Calculated properties

r2SCAN gives B4 Al₀.₇₅Sc₀.₂₅N with 2.08% P occupancy of the anion site (stress-free, one quasi-random Al36Sc12PN47 cell, single domain) (remark: not checked against measurements) an elastic stiffness constant C11 of 325 GPa, an elastic stiffness constant C12 of 146 GPa, an elastic stiffness constant C13 of 122 GPa, an elastic stiffness constant C33 of 251 GPa and an elastic stiffness constant C44 of 104 GPa.

transition-state theory on rev-vdW-DF2//r²SCAN+rVV10 predicts that the etch step (*O)3SiF + CH3F(g) → (*O)2SiF2 + *OCH3 (CH3F breaking the Si-O back bond) on α-cristobalite SiO2(101) with 4.9 F per nm² (1.63 nm² cell) (remark: r2SCAN+rVV10 missed its lab check on barriers) has a log10(r/s⁻¹) for barrier crossing per vacant site from the gas at 1 Torr and 25 °C of -36.3, a log10(r/s⁻¹) for barrier crossing per vacant site from the gas at 1 Torr and 250 °C of -19.6, a log10(r/s⁻¹) for barrier crossing per vacant site from the gas at 1 Torr and 600 °C of -10.4, a common logarithm of the rate coefficient in s⁻¹ for crossing the barrier from the adsorbed state at 25 °C of -30.3 and a common logarithm of the rate coefficient in s⁻¹ for crossing the barrier from the adsorbed state at 250 °C of -12.2.

LAK on r²SCAN geometries predicts that an O atom (bonded to 1 In, 1 Ga and 2 Zn at 1.87 to 2.43 Å) in amorphous InGaZnO4 (defect-free, quenched sample 8) (remark: such values missed their lab check; a learned potential made the glass) has a ¹⁷O quadrupolar coupling constant C_Q of -3.14 MHz.

r2SCAN gives an extra Sb atom in porous organosilicate glass (SiCOH) with two methyl groups to three Si (Fermi level at mid-gap) (remark: not checked against measurements; the glass is a bond-switching model) a most stable charge state of 0.00 e.

harmonic transition-state theory on optB88-vdW//rev-vdW-DF2 gives the Langmuir–Hinshelwood step cyclo[C(C(C)(CH₃))CHCHC(CO)CHCH](a) + O(a) → cyclo[C(C(C)(CH₂))CHCHC(CO)CHCH](a) + OH(a) over Ru(101̄1) (remark: the same calculation in rev-vdW-DF2 missed its lab check on barriers) a log10 of the forward rate constant in s⁻¹ at 200 °C, per site at unit coverages of 0.5, a log10 of the forward rate constant in s⁻¹ at 300 °C, per site at unit coverages of 2.7, a log10 of the forward rate constant in s⁻¹ at 400 °C, per site at unit coverages of 4.2 and a log10 of the backward rate constant in site⁻¹ s⁻¹ at 300 °C and unit coverages of 6.0.

r²SCAN+rVV10 gives a vacuum-separated ZrO₂ (101) slab containing 5 cation planes and constructed from the tetragonal structure (space group P42/nmc) (indexed on a 3.6 × 3.6 × 5.2 Å cell, with 4 × (O added as a peroxide) on each face per 45 Å² cell) (remark: not checked against measurements) an average bond distance in metal layer 1 counting from the face with the higher vacuum energy of 2.156 Å, an average bond distance in metal layer 2 counting from the face with the higher vacuum energy of 2.134 Å, an average bond distance in metal layer 3 counting from the face with the higher vacuum energy of 2.151 Å, an average bond distance in metal layer 4 counting from the face with the higher vacuum energy of 2.133 Å and an average bond distance in metal layer 5 counting from the face with the higher vacuum energy of 2.158 Å.

r2SCAN predicts that chlorine substituted for tungsten at the (114)[11̄0] symmetrical tilt grain boundary in C11b-structured WSi₂ (one solute atom per 0.82 nm²) (remark: not checked against measurements; the solute relaxes over 1 Å off that site) has a min E_seg vs. substitutional solute in bulk WSi₂ (E_seg < 0: segregation favored) of -2.35 eV.

r2SCAN gives O interstitial in amorphous In-Zn-O (In:Zn = 2:1) (mean over sites, Fermi level at the conduction band minimum, against ½O2) (remark: a learned potential made the glass; not checked against measurements, and a related check on crystals missed) a formation energy at charge 0 of 0.61 eV and a formation energy at charge -2 of -0.27 eV.

r²SCAN + T-matrix and Boltzmann transport predicts that the arsenic interstitial in 3C-carborundum (F4̄3m) (charge +1, 2 unpaired electrons, no free-carrier scattering, 1e20 defects/cm³) (remark: this method missed its lab check on dopants that give free carriers; the defect's scattering is probably a little low; leaves out scattering by the defect's spin or reorientation; may not be converged in the phonon mesh) has a lattice thermal conductivity at 300 K with defect scattering from force-constant changes only (defect mass neglected) of 195 W/m·K.

PBE0-D3(BJ)//ωB97X-D3(BJ) predicts that the gas-phase DEA channel MgCl(SH) + e⁻ → MgCl + SH⁻ (remark: not checked against measurements) has a thermodynamic threshold energy at 0 K of 1.23 eV.

DD-PBE0 on HSE06 geometries predicts that the fluorine–copper complex (F(O)–Cu(Zn)) in ZnO (zinc monoxide) (charge +1, spin 1/2, about Cs symmetry, nucleus: Zn with 4 O at 1.96 to 1.97 Å, 3.32 Å from the atom with the most spin, mean of 2 alike) (remark: the isotropic part lacks core polarization) has a ⁶⁷Zn Fermi contact parameter a of -1.30 MHz and a ⁶⁷Zn anisotropic hyperfine constant b (A∥ = a + 2b) of 0.25 MHz.

HSE06 on r²SCAN geometries predicts that Mo interstitial in a-Zr₂Al₂O₇ (mean over cells' lowest sites) (remark: not checked against measurements; a learned potential made the glass) has a (6+/5+) CTL above the VBM of 0.99 eV, a (5+/4+) CTL above the VBM of 1.59 eV, a (4+/3+) CTL above the VBM of 2.46 eV and a (3+/2+) CTL above the VBM of 3.75 eV.

r2SCAN predicts that TiSi₂ (titanium disilicide) (Fddd) (C54 structure, axes b < a < c, in biaxial tension in (001), equal strains in the plane, free along its normal) (remark: not checked against measurements) has a first-peak true stress of the perfect crystal in biaxial tension of 20.7 GPa, a biaxial engineering strain at peak stress of 18 % and an ideal strength normalized by the biaxial modulus of 0.060.

r²SCAN ΔSCF on r²SCAN+rVV10 geometries gives an N atom (bonded to 2 C and Zr, and to Si of the surface) of intact adsorbed Zr(NMe2)4 on amorphous Si₃N₄ with NH₂ and NH surface densities of 4.3 and 4.3 nm⁻², respectively (coverage 0.86 per nm²) (remark: its lab check passed, but had no case like this; one small patch, and a learned potential made the glass; the surface is metastable, as it has a lower form; partly dissociated, with a bond stretched by over 18%; a bond of the surface opens) a N 1s binding energy (referenced to the vacuum level of the adsorbate-free surface, calibrated to one measured line) of 403.46 eV, a N 1s relative binding energy (substrate line set to zero) of 2.44 eV, a N 1s CLS in the initial-state approximation, relative to the substrate peak of 2.27 eV and a N 1s XPS shift due to final-state effects, measured from the substrate's own peak of 0.17 eV.

transition-state theory on optB88-vdW//r²SCAN+rVV10 gives HfCl4 adsorbed on a full inhibitor layer of acetic acid (bound by AcOH + OH* → C2H3O2* + H2O; 5.7 per nm²) on wz-CoO(0001) with 5.7 bridging OH nm⁻², as a model of the native oxide on cobalt (1.40 nm² cell, gas at 10 Pa) (remark: not checked against measurements; this method nearly closes the oxide's gap; with estimated vibrations) a log10(θ) at adsorption-desorption equilibrium for the intact molecule, 250 °C, reactions ignored of -9.3.

HSE06 on r²SCAN geometries gives a Ga atom (bonded to 5 O; 2.33 Å from the defect) at an O vacancy holding one H (charge +1; as H on metal; the missing O was bonded to 3 Ga; nearest metals Ga at 1.9 Å, Ga at 2.2 Å, Ga at 2.3 Å, Ga at 3.3 Å and Ga at 3.7 Å) in Ga₂O₃ in the amorphous state (remark: such values missed their lab check; a learned potential made the glass; the sign means little, as η is near 1) a C_Q (e²qQ/h) of ⁷¹Ga of 26.7 MHz.

rev-vdW-DF2//r²SCAN+rVV10 gives the reaction Hf(NMe2)4 → HfC6H18N3* + C2H6N(H)* (in which the surface's O-H bond parts, with what it took from the surface in brackets; Hf(NMe2)4 = tetrakis(dimethylamido)hafnium) on OH-covered m-HfO₂(1̄11) (terminal hydroxyls: 2.3 nm⁻², bridging hydroxyls: 2.3 nm⁻²) (1.31 nm² cell) (remark: r2SCAN+rVV10 missed its lab check on barriers) an activation barrier relative to the adsorbed state of 0.95 eV and a transition-state energy referenced to the reactants at infinite separation of -1.45 eV.

transition-state theory on rev-vdW-DF2//r²SCAN+rVV10 predicts that the etch step CF4(g) → CF3 (on 1 Pd) + F (on 3 Pd) (CF4 breaking its C-F bond) on clean Pd(111) (1.05 nm² cell) (remark: not checked against measurements; its electronic state is in doubt) has a log10(rate/s⁻¹) per free site, from the gas at 1 Torr and 25 °C of -31.9, a log10(rate/s⁻¹) per free site, from the gas at 1 Torr and 250 °C of -16.2, a log10(rate/s⁻¹) per free site, from the gas at 1 Torr and 600 °C of -7.6 and a log10 of the unimolecular rate constant in s⁻¹ at 25 °C, adsorbed state to transition state of -23.9.

ωB97X-D3(BJ) gives gaseous Ta(NtBu)(NEtMe)⁻ (doublet, anion of: (tert-butylimido)(ethylmethylamido)tantalum) a ZPVE of 6.401 eV.

ωB97M-V//ωB97X-D3(BJ) predicts that the unimolecular gas-phase decomposition of Pt(CO)₂(NH₃) to Pt(CO)₂ + NH₃ (remark: not checked against measurements) has a bond dissociation energy (BDE) at 0 K of 0.45 eV.

r²SCAN+rVV10//rev-vdW-DF2 gives the dissociation step H₂(a) → 2 H(a) over Mo(110) with an adlayer of 1.7 (CH₃)₃CN per nm² (1.75 nm² cell) (remark: the same calculation in rev-vdW-DF2 missed its lab check on clean surfaces' barriers) an activation energy from the adsorbed reactant of 0.05 eV, a reverse activation barrier from the separately adsorbed products of 1.32 eV and a transition-state level on the energy profile, with the gas-phase reactant as zero of -0.43 eV.

RPBE//PBE0-D3(BJ) predicts that the gas-phase reaction Al(iPr-amd)(CH3)2 → Al(CH3)3 + CH3CH(CH3)NCNCH(CH3)CH3 (iPr-amd: N,N'-diisopropylacetamidinate) (remark: the same calculation in ωB97M-V missed its lab check on main-group barriers; a bond opens before this saddle, over an unknown barrier) has a ΔH‡_298 (single step) of 209.4 kJ/mol.

ωB97M-V without VV10//ωB97X-D3(BJ) gives gaseous PCl2(NEt2) (name: dichloro(diethylamino)phosphine) a dipole moment of 3.44 D.

HSE06-D3(BJ)//r²SCAN+rVV10 gives the etch step (*Ge)(*GeH)2GeH + H2(g) → (*Ge)(*GeH)GeH2 + *GeH2 (H2 breaking the Ge-Ge chain bond) on Ge(110), with one H on each top Ge atom (1.36 nm² cell) (remark: r2SCAN+rVV10 missed its lab check on barriers) an Ea (from the adsorbed state) of 2.86 eV, a ΔE‡ measured from the separated reactants of 2.81 eV and an Ea (reverse) of 1.91 eV.